[GGA-PBEsol] single Sb adatom on bare C54-TiSi2(001), not restricted to non-reactive adsorption (remark: the same calculation in r2SCAN+rVV10 missed its lab check; it reacts with the surface, and a lower structure may well be missing; the thin slab distorts; the surface is metastable, as it has a lower form): adatom adsorption energy vs. free atom, sign chosen so that positive means bound = 4.36 eV